DFT results

Task: estimate the RPBE//r²SCAN+rVV10 result for the reaction O(surface) + H2S(g) → S(surface) + H2O(g) on clean bixbyite Y₂O₃(111) with 6.2 O/nm² exchanged for S (simulation cell with a 1.94 nm² cross-section parallel to the surface) (remark: not checked against measurements; a rebuilt layer, which a real surface needn't reach).
Answer: mean ΔE_rxn from zero up to this coverage 0.16 eV and mean differential reaction energy over the coverage step from 4.6 per nm² to this coverage 0.28 eV

Q: What does r²SCAN+rVV10 give for the reaction OH(surface) + 1/2 F2(g) → F(surface) + 1/2 O2(g) + 1/2 H2(g) on reconstructed hydroxylated tetragonal SrTiO₃(001), SrO-terminated, with OH bridging two Sr and lattice OH, after replacing 3.3 OH per nm² by F (simulation cell with a 1.21 nm² cross-section parallel to the surface) (remark: not checked against measurements)?
A: The mean ΔE_rxn from zero up to this coverage is -1.11 eV.

Q: What does rev-vdW-DF2//r²SCAN+rVV10 give for the reaction 1/2 Cl2(g) → Cl(surface) on initially unpassivated 4H-SiC(112̄0) with 7.5 nm⁻² adsorbed Cl (simulation cell with a 1.07 nm² cross-section parallel to the surface) (remark: r2SCAN+rVV10 missed its lab check on metals)?
A: The mean ΔE_rxn from zero up to this coverage is -2.08 eV and the mean differential reaction energy over the coverage step from 3.7 per nm² to this coverage is -2.00 eV.

Q: What does r²SCAN+rVV10 give for the reaction 1/2 S2(g) → S(surface) on molybdenum (211) surface, bare before adsorption, with 1.0 × 10¹⁴ S atoms/cm² adsorbed (simulation cell with a 0.97 nm² cross-section parallel to the surface) (remark: this method missed its lab check; r2SCAN+rVV10's magnetism here may be an artefact)?
A: The mean ΔE_rxn from zero up to this coverage is -3.72 eV.

Q: What does r²SCAN+rVV10 give for the reaction O(surface) + 2 HF(g) → 2 F(surface) + H2O(g) on originally bare rutile-type GeO₂(110) slab with 0.9 O nm⁻² removed and 2 F added in place of each (simulation cell with a 1.07 nm² cross-section parallel to the surface) (remark: not checked against measurements; sensitive to the slab's thickness)?
A: The mean ΔE_rxn from zero up to this coverage is -1.68 eV.

Task: estimate the HSE06//r²SCAN+rVV10 result for the reaction 1/2 Cl2(g) → Cl(surface) on clean (2×2) adatom-reconstructed Si(111) surface, with rest atoms, after uptake of 11.7 Cl atoms/nm² (simulation cell with a 1.53 nm² cross-section parallel to the surface) (remark: r2SCAN+rVV10 missed its lab check on metals; a rebuilt layer, which a real surface needn't reach).
Answer: mean ΔE_rxn from zero up to this coverage -2.18 eV and mean differential reaction energy over the coverage step from 10.4 per nm² to this coverage -1.06 eV

Task: estimate the HSE06//r²SCAN+rVV10 result for the reaction HBr(g) → HBr(surface, split or whole) on HBr-modified α-Al₂O₃(0001) (7.3 molecules/nm² adsorbed on the bare surface) (simulation cell with a 1.37 nm² cross-section parallel to the surface) (remark: not checked against measurements; a rebuilt layer, which a real surface needn't reach).
Answer: mean differential reaction energy over the coverage step from 5.1 per nm² to this coverage -0.17 eV

Task: estimate the r²SCAN+rVV10 result for the reaction HF(g) → HF(surface, split or whole) on GaN(0001) surface precovered with 3/4 ML NH₂ and 1/4 ML NH₃ atop Ga, with 3.8 HF per nm² then adsorbed (simulation cell with a 1.05 nm² cross-section parallel to the surface) (remark: not checked against measurements; the polar slab has an unscreened field).
Answer: mean ΔE_rxn from zero up to this coverage -1.45 eV and mean differential reaction energy over the coverage step from 1.9 per nm² to this coverage -1.38 eV

Q: What does RPBE//r²SCAN+rVV10 give for the reaction HBr(g) → Br(surface) + 1/2 H2(g) on reconstructed C54 TiSi₂(001) slab with 15.3 Br per nm² adsorbed (simulation cell with a 1.57 nm² cross-section parallel to the surface) (remark: not checked against measurements; a lower structure may exist; a rebuilt layer, which a real surface needn't reach; r2SCAN+rVV10's magnetism here may be an artefact)?
A: The mean ΔE_rxn from zero up to this coverage is -0.63 eV.

Q: What does RPBE//r²SCAN+rVV10 give for the reaction H2O(g) → O(surface) + H2(g) on clean Si₀.₅Ge₀.₅(100)-p(2×2) with asymmetric dimers after uptake of 19.6 O/nm² (simulation cell with a 1.23 nm² cross-section parallel to the surface) (remark: r2SCAN+rVV10 missed its lab check on metals; a rebuilt layer, which a real surface needn't reach; one random arrangement of the alloy)?
A: The mean ΔE_rxn from zero up to this coverage is -1.09 eV.

Task: estimate the r²SCAN+rVV10 result for the reaction O(g) → O(surface) on O/CoSi₂(111) (Si-Co-Si trilayer termination) at 16.4 O nm⁻², from the clean surface (simulation cell with a 1.10 nm² cross-section parallel to the surface) (remark: not checked against measurements; a rebuilt layer, which a real surface needn't reach; the slab may be too thin).
Answer: mean ΔE_rxn from zero up to this coverage -7.09 eV

Q: What does RPBE//r²SCAN+rVV10 give for the reaction OH(surface) + HF(g) → F(surface) + H2O(g) on F-exchanged OH,H-co-terminated Ge(100)-(2×1) (one OH and one H per dimer, every OH on the same side of the row) with 0.8 OH per nm² converted to F (simulation cell with a 1.28 nm² cross-section parallel to the surface) (remark: r2SCAN+rVV10 missed its lab check on metals)?
A: The mean ΔE_rxn from zero up to this coverage is -0.33 eV.

Q: What does rev-vdW-DF2//r²SCAN+rVV10 give for the reaction 1/2 Br2(g) → Br(surface) on iridium (100) surface, bare before adsorption, with 10.2 × 10¹⁴ Br atoms/cm² adsorbed (simulation cell with a 1.18 nm² cross-section parallel to the surface) (remark: r2SCAN+rVV10 missed its lab check)?
A: The mean ΔE_rxn from zero up to this coverage is -1.45 eV and the mean differential reaction energy over the coverage step from 6.8 per nm² to this coverage is -0.44 eV.

Task: estimate the r²SCAN+rVV10 result for the reaction 1/2 Cl2(g) → Cl(surface) on (2×1) O/W(110) surface (1/2 ML O in 3-fold hollows) with an additional 10.6 adsorbed Cl per nm² (simulation cell with a 1.13 nm² cross-section parallel to the surface) (remark: this method missed its lab check; a rebuilt layer, which a real surface needn't reach).
Answer: mean ΔE_rxn from zero up to this coverage -1.76 eV and mean differential reaction energy over the coverage step from 7.1 per nm² to this coverage -0.90 eV

Task: estimate the rev-vdW-DF2//r²SCAN+rVV10 result for the reaction I(g) → I(surface) on ruthenium (101̄0) surface, bare before adsorption, with 2.2 × 10¹⁴ I atoms/cm² adsorbed (simulation cell with a 0.92 nm² cross-section parallel to the surface) (remark: r2SCAN+rVV10 missed its lab check; r2SCAN+rVV10's magnetism here may be an artefact).
Answer: mean ΔE_rxn from zero up to this coverage -3.56 eV

Task: estimate the RPBE//r²SCAN+rVV10 result for the reaction HCl(g) → Cl(surface) + 1/2 H2(g) on palladium (100) surface, bare before adsorption, with 6.6 × 10¹⁴ Cl atoms/cm² adsorbed (simulation cell with a 1.21 nm² cross-section parallel to the surface) (remark: r2SCAN+rVV10 missed its lab check; its electronic state is in doubt; r2SCAN+rVV10's magnetism here may be an artefact).
Answer: mean ΔE_rxn from zero up to this coverage -0.29 eV